Compound, Space group, Method, Result
orthorhombic Ba2ScGaTe5, No. 36, r2SCAN+rVV10, "Ga 4p orbital occupancy per atom 1.9; Te 5s orbital occupancy per atom 1.8; tellurium 5s band centre (filled states only, valence band top at zero) -10.36 eV; Te 5p orbital occupancy per atom 4.9; tellurium 5p band centre (filled states only, valence band top at zero) -1.86 eV"
hexagonal Mo15S19, No. 176, r²SCAN, Mo 4d orbital occupancy per atom 5.1; occupied Mo 4d band center relative to the Fermi level -2.80 eV; S 3p orbital occupancy per atom 4.4; occupied S 3p band center relative to the Fermi level -3.71 eV
Ca3Ru2O7, P2/c, r²SCAN, Ru 4d orbital occupancy per atom 5.9; occupied Ru 4d band center relative to the Fermi level -4.20 eV; O 2p orbital occupancy per atom 5.1; occupied O 2p band center relative to the Fermi level -4.43 eV
Gd3ZrO, Pm-3m, r²SCAN, Gd 5d orbital occupancy per atom 2.1; occupied Gd 5d band center relative to the Fermi level -1.51 eV; Gd 4f orbital occupancy per atom 7.0; occupied Gd 4f band center relative to the Fermi level -5.24 eV; Zr 4d orbital occupancy per atom 2.8; occupied Zr 4d band center relative to the Fermi level -0.99 eV
orthorhombic Ni5Zn2B2, No. 64, r²SCAN, Ni 3d orbital occupancy per atom 8.9; occupied Ni 3d band center relative to the Fermi level -2.37 eV; Zn 3d orbital occupancy per atom 10; occupied Zn 3d band center relative to the Fermi level -7.54 eV; B 2p orbital occupancy per atom 2.8; occupied B 2p band center relative to the Fermi level -5.56 eV
Sc2CoSi2, Pbam, r²SCAN, Sc 3d orbital occupancy per atom 2.0; occupied Sc 3d band center relative to the Fermi level -1.89 eV; Co 3d orbital occupancy per atom 7.9; occupied Co 3d band center relative to the Fermi level -1.78 eV; Si 3p orbital occupancy per atom 3.1; occupied Si 3p band center relative to the Fermi level -3.18 eV
orthorhombic FeNi4Ir, No. 65, r²SCAN, Fe 3d orbital occupancy per atom 6.5; occupied Fe 3d band center relative to the Fermi level -3.60 eV; Ni 3d orbital occupancy per atom 8.8; occupied Ni 3d band center relative to the Fermi level -2.25 eV; Ir 5d orbital occupancy per atom 8.2; occupied Ir 5d band center relative to the Fermi level -3.39 eV
Pb3Ga3SbSi2O14, P321, r²SCAN, "Pb 6s orbital occupancy per atom 1.9; lead 6s band centre (filled states only, valence band top at zero) -5.15 eV; Pb 6p orbital occupancy per atom 0.8; lead 6p band centre (filled states only, valence band top at zero) -3.05 eV; Ga 4s orbital occupancy per atom 0.5; gallium 4s band centre (filled states only, valence band top at zero) -6.38 eV"
hexagonal Pd6Sn2Sb, No. 189, r²SCAN, Pd 4d orbital occupancy per atom 9.4; occupied Pd 4d band center relative to the Fermi level -3.25 eV; Sn 5s orbital occupancy per atom 1.4; occupied Sn 5s band center relative to the Fermi level -8.15 eV; Sn 5p orbital occupancy per atom 2.6; occupied Sn 5p band center relative to the Fermi level -3.97 eV
rhombohedral KCmO2, No. 166, r²SCAN, "O 2p orbital occupancy per atom 4.9; oxygen 2p band centre (filled states only, valence band top at zero) -2.53 eV"
Y2MgSn2, Immm, r²SCAN, Y 4d orbital occupancy per atom 2.2; occupied Y 4d band center relative to the Fermi level -1.74 eV; Sn 5s orbital occupancy per atom 1.4; occupied Sn 5s band center relative to the Fermi level -7.71 eV; Sn 5p orbital occupancy per atom 3.3; occupied Sn 5p band center relative to the Fermi level -2.50 eV
monoclinic Ba3PdAl10O20, No. 12, r²SCAN, "Ba 5p orbital occupancy per atom 5.9; barium 5p band centre (filled states only, valence band top at zero) -10.64 eV; Pd 4d orbital occupancy per atom 7.9; palladium 4d band centre (filled states only, valence band top at zero) -3.63 eV; Al 3p orbital occupancy per atom 0.7; aluminum 3p band centre (filled states only, valence band top at zero) -3.85 eV"
triclinic Gd2Te4SO14, No. 2, r²SCAN, "Te 5p orbital occupancy per atom 1.9; tellurium 5p band centre (filled states only, valence band top at zero) -4.04 eV; S 3p orbital occupancy per atom 1.2; sulfur 3p band centre (filled states only, valence band top at zero) -6.16 eV; O 2p orbital occupancy per atom 4.9; oxygen 2p band centre (filled states only, valence band top at zero) -2.54 eV"
tetragonal Ba2Au3Zn4Bi, No. 115, r²SCAN, Bi 6s orbital occupancy per atom 1.9; occupied Bi 6s band center relative to the Fermi level -11.20 eV; Bi 6p orbital occupancy per atom 4.3; occupied Bi 6p band center relative to the Fermi level -2.98 eV
rhombohedral La2Cu5Zn12, No. 166, r²SCAN, Zn 3d orbital occupancy per atom 10; occupied Zn 3d band center relative to the Fermi level -7.50 eV
rhombohedral Sc4Pt3Ga, No. 166, r²SCAN, Ga 4p orbital occupancy per atom 2.7; occupied Ga 4p band center relative to the Fermi level -2.65 eV
triclinic C7H7CeN2O8, No. 2, r2SCAN+rVV10, "Ce 5d orbital occupancy per atom 1.1; cerium 5d band centre (filled states only, valence band top at zero) -6.19 eV; Ce 4f orbital occupancy per atom 1.1; cerium 4f band centre (filled states only, valence band top at zero) -0.40 eV; C 2p orbital occupancy per atom 2.0; carbon 2p band centre (filled states only, valence band top at zero) -7.59 eV"
trigonal Ba3TeS2, No. 164, r2SCAN+rVV10, "S 3p orbital occupancy per atom 5.5; sulfur 3p band centre (filled states only, valence band top at zero) -1.52 eV"
triclinic C16H16BrNO3, No. 2, r2SCAN+rVV10, "C 2p orbital occupancy per atom 2.7; carbon 2p band centre (filled states only, valence band top at zero) -5.23 eV; H 1s orbital occupancy per atom 0.7; hydrogen 1s band centre (filled states only, valence band top at zero) -5.61 eV; O 2p orbital occupancy per atom 4.2; oxygen 2p band centre (filled states only, valence band top at zero) -4.46 eV"
C24H20N4O4, P-1, r2SCAN+rVV10, "N 2p orbital occupancy per atom 3.4; nitrogen 2p band centre (filled states only, valence band top at zero) -6.23 eV"
C7H10O5, P21, r2SCAN+rVV10, "C 2p orbital occupancy per atom 2.5; carbon 2p band centre (filled states only, valence band top at zero) -5.47 eV; H 1s orbital occupancy per atom 0.6; hydrogen 1s band centre (filled states only, valence band top at zero) -5.60 eV; O 2p orbital occupancy per atom 4.6; oxygen 2p band centre (filled states only, valence band top at zero) -3.92 eV"
tetragonal MgRhGe, No. 129, r²SCAN, Rh 4d orbital occupancy per atom 8.5; occupied Rh 4d band center relative to the Fermi level -3.24 eV; Ge 4s orbital occupancy per atom 1.6; occupied Ge 4s band center relative to the Fermi level -9.33 eV; Ge 4p orbital occupancy per atom 3.4; occupied Ge 4p band center relative to the Fermi level -3.66 eV
orthorhombic CuPdO2, No. 53, r2SCAN+U, "Cu 3d orbital occupancy per atom 9.2; copper 3d band centre (filled states only, valence band top at zero) -4.00 eV; Pd 4d orbital occupancy per atom 8.6; palladium 4d band centre (filled states only, valence band top at zero) -2.05 eV; O 2p orbital occupancy per atom 5.0; oxygen 2p band centre (filled states only, valence band top at zero) -4.23 eV"
orthorhombic CaLaMg4, No. 44, r²SCAN, La 5d orbital occupancy per atom 3.0; occupied La 5d band center relative to the Fermi level -1.11 eV; La 4f orbital occupancy per atom 0.1; occupied La 4f band center relative to the Fermi level -0.68 eV